An inhibitor layer of trimethylamine (bound by NMe3 → NMe3*) on amorphous Al2O3 with 7.2×10¹⁴ OH/cm² (lateral cell area: 1.11 nm²) was studied in ωB97M-V//r2SCAN+rVV10 (remark: r2SCAN+rVV10 missed its lab check on layers' densities and losses; another form might fill its gaps; one patch of a glass that a learned potential made; the slab has a lower form; this layer may not form), where its differential reaction energy per molecule between coverages of 0 and 0.9 nm⁻² equals -1.50 eV and its differential reaction energy per molecule between coverages of 0.9 and 1.8 nm⁻² equals 0.06 eV.

the reaction N2H4* → 2 NH2* on Ir(111) precovered with 7.8 NH per nm² (1.03 nm² cell) was studied in harmonic transition-state theory on RPBE//rev-vdW-DF2 (remark: the layer rearranges into a higher form than its reference, and a lower one may exist; the barrier may be too high, as the path starts above the reactants' lowest state; the reactant is unbound in this method, so this means little), where its log10 of the forward rate constant in s⁻¹ at 200 °C equals 4.7, its log10 of the forward rate constant in s⁻¹ at 300 °C equals 6.0 and its log10 of the forward rate constant in s⁻¹ at 400 °C equals 6.9.